{"formula": "amorphous Ga-Zn-O with Ga:Zn = 1:1", "case": "Zn atom (neighbours O at 1.90, 1.97 and 2.05 Å; H at 1.65 Å; nearest metal Zn at 2.99 Å; 1.65 Å from the defect) at interstitial H (charge -1; as H on metal; nearest metals Zn at 1.6 Å, Zn at 1.8 Å, Ga at 2.8 Å, Zn at 2.9 Å and Zn at 2.9 Å)", "xc": "LAK on r2SCAN geometries", "remark": "such values missed their lab check; a learned potential made the glass; usually not the lowest form at this charge", "quadrupole coupling C_Q of ⁶⁷Zn [MHz]": 15.1, "field-gradient asymmetry η": 0.59}
{"formula": "clean rhodium (111) surface", "case": "ordered monolayer of the carboxylic acid C12H25NO2 (R-COOH → RCOO* + ½ H2, R = 11-aminoundecyl), Γ = 5.36 molecules nm⁻², 1/cell", "xc": "r2SCAN+rVV10 on rev-vdW-DF2 geometries", "remark": "this kind of calculation missed its lab check; such changes were mostly too negative", "change in work function on coating [eV]": -2.11}
{"formula": "the reaction Ni(dmap)2* → Ni(dmap)* + dmap* on Ni/Si-terminated NiSi(111) precovered with 2.6 N(CH3)2 per nm²", "case": "1.54 nm² cell, dmap: 1-dimethylamino-2-propoxide", "xc": "harmonic transition-state theory on rev-vdW-DF2", "remark": "this method missed its lab check on clean surfaces' barriers; the layer rearranges into a higher form than its reference, and a lower one may exist; any barrier to entering the layer is left out; may be too fast, as any rise to the separated fragments isn't counted", "log10 of the reaction probability per collision from the gas (300 °C, if the layer doesn't block it)": 0.0}
{"formula": "α-SnO", "sg": "P4/nmm", "case": "vacancy of O next to interstitial H, charge +1, atom: O with 4 Sn at 2.19 to 2.29 Å, 2.6 Å from the defect", "xc": "r2SCAN ΔSCF", "remark": "such values missed their lab check; the H fills the vacancy", "core-level O 1s binding-energy shift (relative to the perfect crystal) [eV]": 0.23, "initial-state part of the O 1s shift (relative to the perfect crystal) [eV]": 0.33, "final-state (screening) part of the O 1s shift (relative to the perfect crystal) [eV]": -0.10}
{"formula": "zircon (ZrSiO₄)", "case": "Br interstitial migration, path: the lowest for long-range travel along one line, charge +1", "xc": "r2SCAN meta-GGA", "remark": "not checked against measurements", "migration barrier [eV]": 0.31}
{"formula": "low-density non-crystalline InGaZnO₄ (mass density 5.53 g/cm³)", "case": "Zn atom (bonded to 4 O; 3.42 Å from the defect) at an O vacancy with one H 4.3 Å away (charge +1; as H on metal; the missing O was bonded to 3 Ga and 1 Zn; the metals nearest to the vacant site are Ga at 2.1 Å, Zn at 2.2 Å, Ga at 2.4 Å, Ga at 2.5 Å and Ga at 3.1 Å)", "xc": "HSE06 on r2SCAN geometries", "remark": "such values missed their lab check; a learned potential made the glass; the structure isn't a minimum in HSE06", "quadrupole coupling C_Q of ⁶⁷Zn [MHz]": -27.7}
{"formula": "HfI₄ adsorbate on the Hf/N-terminated HfN(100) facet", "xc": "detailed balance with unit sticking on RPBE//rev-vdW-DF2", "remark": "the same calculation in rev-vdW-DF2 missed its lab check on binding energies", "log10 of the desorption rate constant in s⁻¹ (200 °C)": -9.8, "log10 of the desorption rate constant in s⁻¹ (300 °C)": -4.9, "log10 of the desorption rate constant in s⁻¹ (400 °C)": -1.5}
{"formula": "reaction Ru(cymene)(tmm)* → Ru(CH2C(CH)CH2)(cymene)* + H* on Ru(0001) precovered with 7.5 CO per nm²", "case": "1.59 nm² cell, cymene: p-cymene, tmm: trimethylenemethane", "xc": "RPBE//rev-vdW-DF2", "remark": "a lower path may have been missed; the reactant is unbound in this method, so this means little", "activation barrier from the adsorbed reactant [eV]": 0.55}